DFT results

Crystal	Space group	Case	Method	Remark	Largest on-site spin moment [Bohr magnetons]
MnAs2O6	P-31m	-	LDA+U	-	4.605
O5TaV	Pnma	Zr_Ta center, 1/4 substitution	SCAN	-	0.244
BrCl5Ni3	Cm	-	vdW-DF2	-	1.475
O3-CrNaO2	R-3m	-	SCAN	not the ground state	2.855